Calculated properties

Q: What does r²SCAN give for ZnInGaSnN4 [Pm]?
A: The formation energy referenced to the Pmm2 phases of ZnGa2SnN4 and ZnIn2SnN4 is 6.296 meV/atom.